Simulation summary

The (20-1) surface plane of Os3Eu2B5 in C2 (half a layer of B termination above Eu) was studied in DFT (r2SCAN), where its moment within spheres of topmost atoms (Eu) equals 6.77 μB. Within DFT (r2SCAN), a neutral Co vacancy in TiCoP in Pnma (Co-rich) is found to have a defect formation energy of 1.47 eV. Within DFT (r2SCAN), a dilute In dopant in CuZrSiAs in P4/nmm (remark: it replaces Si; with a chemical potential of 0.0 eV for the replaced atom) is found to have a heat of solution from its element of 1.05 eV. Within DFT (r2SCAN), a dilute Al solute in TaW in Pm-3m (remark: it replaces W) is found to have a heat of solution at saturation of 0.35 eV and a change of volume of 0.3 Å³ per solute atom. PTeSe3 in P21/c was studied in r2SCAN+rVV10, where its layer electron affinity equals 3.95 eV, its layer thickness between outermost nuclei equals 4.61 Å, its layer spacing in the crystal equals 5.49 Å and its shortest contact between layers equals 3.40 Å. Be vacancy in BeZnSn2As4 in I-4 (in the growth that favours it most) was studied in r2SCAN with HSE06 band edges, where its formation energy with Fermi level at valence band top (charge +3) equals 2.49 eV, its formation energy with Fermi level at valence band top (charge +1) equals 1.52 eV, its formation energy with Fermi level at valence band top (charge 0) equals 1.65 eV, its formation energy with Fermi level at valence band top (charge -1) equals 2.07 eV and its formation energy with Fermi level at valence band top (charge -2) equals 2.27 eV. The complex formed by a Ge substitutional on La and a N substitutional on O in hexagonal La2O3 in P-3m1 was studied in PBE0 (remark: the host may rearrange around Ge_La–N_O(-2); some electrons of Ge_La–N_O(-4) may be the host's own), where its transition level above valence band (-2/-4) equals 4.99 eV. The (001) surface of SrFeF5 in P21/c (ending in F over F and F, from the bulk band edges) was studied in r2SCAN+U, where its electron affinity equals 4.73 eV. The complex formed by an O substitutional on F and an Y substitutional on Ca in CaF2 in Fm-3m was studied in hybrid DFT (HSE06) (remark: the host may rearrange around O_F–Y_Ca(-2)), where its net spin moment (charge -2) equals 0 μB. Within DFT (r2SCAN), the (110) surface plane of IrCuSiS4 in Imma (half a layer of Cu termination above 2 S) is found to have a computed gap at face of 1.14 eV. A C substitutional on P in LaSiP3 in P21/c (4e site, x = 0.16, y = 0.06, z = 0.46, in the growth limit that most favours the defect) was studied in r2SCAN with HSE06 band edges (remark: further charges may be stable), where its formation energy with Fermi level in mid gap equals 2.00 eV. Within r2SCAN with HSE06 band edges, a missing Y atom in Y4GeO8 in Pnma (4c position, (x, y, z) = (0.22, 0.25, 0.03)) is found to have an emission width at 300 K (electron capture at charge -2) of 0.68 eV. The (11-22) surface plane of GaPdHf in P-62c (Pd termination above Ga and, on the other side, Pd termination above HfPd) was studied in DFT (r2SCAN), where its mean surface energy equals 1.71 J/m² and its mean tensile surface stress averaged over directions equals 1.8 N/m. A missing O atom in Sr6YRhB6O18 in R-3 (18f site, fractional coordinates 0.01, 0.26, 0.19) was studied in r2SCAN with HSE06 band edges (remark: further charges may be stable), where its unpaired electrons (charge +2) equals 0.00, its unpaired electrons (charge +1) equals 1 and its unpaired electrons (charge 0) equals 0.00. Within r2SCAN+rVV10, Si2Te in Cmcm is found to have an energy of formation of 0.00 eV per atom. Within DFT (r2SCAN), a neutral missing Cu atom in Cu4ScY3 in P4/mmm (Cu-rich environment, lattice site 2h, frac. coords 0.5 0.5 0.13) is found to have a defect formation energy of 1.02 eV.